Simulation summary

When a Si atom (bonded to 1 O at 1.61 Å, 2 N at 1.67 to 1.80 Å and 1 Cl at 2.02 Å; bonded to the added Cl; 0.8 Å into the amorphous Si3N4 from the interface) at a Si dangling bond (backed by two N and one O) with added Cl (charge 0; 0.1 Å into the amorphous SiO2 from the interface) in a stack of SiO2/Si3N4 stack is calculated with r2SCAN ΔSCF on HSE06 geometries (remark: atoms' shifts narrowly missed their lab check; one small model of the interface; the frozen core made Si's shifts 12% too large in test molecules), the EB(Si 2p, with defect) − EB(Si 2p, same atom without defect) is 0.67 eV.

We ran r2SCAN+rVV10//rev-vdW-DF2 on CH2OH/δ-Ni2Si(100) (Ni-terminated, axes b < a < c) (remark: the same calculation in rev-vdW-DF2 missed its lab check) and found that its formation energy E_f with respect to gaseous CH4, H2O and H2 is 1.04 eV.